Within r²SCAN-D4//ωB97X-D3(BJ), an intermediate of the gas-phase ligand exchange ScCp2Cl + Al(CH3)3 → Sc(CH3)Cp2 + Al(CH3)2Cl (in the singlet state, with the new bonds and those yet to be cleaved) (remark: not checked against measurements) is found to have an enthalpy at 298 K with respect to the infinitely separated reactants of -113.2 kJ/mol.